Simulation summary

r2SCAN predicts that SnGe11 (P1) has a density of states within about 0.4 eV of the Fermi energy of 0.029 states/eV per atom.
r²SCAN+SOC predicts that Li substituting for Ir in Nb3Ir (Pm-3n) (1 in 8) has a density of states within about 0.4 eV of the Fermi energy of 0.723 states/eV per atom.
HSE06 predicts that a neutral zinc self-interstitial in Ba2Zn6Sn3 (P31m) (33-atom cell) has a density of states within about 0.4 eV of the Fermi energy of 0.178 states/eV per atom.
PBEsol predicts that a neutral tantalum-on-iron antisite in Ti2TaFe (P4/mmm) (32-atom cell) has a density of states within about 0.4 eV of the Fermi energy of 0.946 states/eV per atom.
HSE06 gives a neutral lutetium-on-rhodium antisite (next to 6 Lu and 3 Sn) in LuRhSn (P31m) (27-atom cell) a density of states within about 0.4 eV of the Fermi energy of 0.372 states/eV per atom.
r²SCAN+D3(BJ) predicts that a neutral selenium vacancy in Zr3Se2Te4 (P-3m1) (36-atom cell) has a density of states within about 0.4 eV of the Fermi energy of 0.328 states/eV per atom.
rMS-RPBEl gives lead at the aluminum position (site 2 of 2) in La5InAl4 (P4/mmm) (1 in 16) a density of states within about 0.4 eV of the Fermi energy of 0.530 states/eV per atom.
PBEsol gives carbon at the nitrogen position (next to 3 In and 3 Nb) in In2TaNbN4 (P-6m2) (25% C) a density of states within about 0.4 eV of the Fermi energy of 0.361 states/eV per atom.
PBEsol gives YNi4GaAl2 (R-3m) (remark: doubtful: the average over energy may be far from the value at the Fermi level itself, and can even change the other way) a density of states within about 0.4 eV of the Fermi energy of 0.510 states/eV per atom.
HSE12s gives arsenic at the germanium position (next to 1 Ge, 3 Rh and 5 Y) in Y3RhGe3 (P-1) (1 in 12) a density of states within about 0.4 eV of the Fermi energy of 0.429 states/eV per atom.
PBEsol gives a neutral calcium vacancy (12-fold site) in Ca3Pt2Rh2Ge4 (Immm) (33-atom cell) a density of states within about 0.4 eV of the Fermi energy of 0.407 states/eV per atom.
AM05 predicts that Ti6Co7Al16 (Fm-3m) has a density of states within about 0.4 eV of the Fermi energy of 0.741 states/eV per atom.
SOGGA11 gives neutral interstitial oxygen in ScCoPdZn (F-43m) (32-atom cell) a density of states within about 0.4 eV of the Fermi energy of 0.519 states/eV per atom.
r2SCAN gives platinum at the ruthenium position in Ru2Co3Cu5 (P-6m2) (16.7% Pt) a density of states within about 0.4 eV of the Fermi energy of 0.676 states/eV per atom, a spin polarisation in the vicinity of the Fermi level of -11.98 %, a M_tot per cell of 16.21 μB and a max. atomic spin moment ms of 1.893 μB.
HSE06 predicts that a neutral zinc vacancy in BaZnGa (Pnma) (24-atom cell) has a density of states within about 0.4 eV of the Fermi energy of 0.525 states/eV per atom.
HSE06 gives osmium at the iron position (next to 3 Co, 7 Fe and 4 Ga) in Fe4CoGa2 (R-3m) (1 in 16) a density of states within about 0.4 eV of the Fermi energy of 0.317 states/eV per atom, a spin polarisation in the vicinity of the Fermi level of -30.19 % and a max. atomic spin moment ms of 3.049 μB.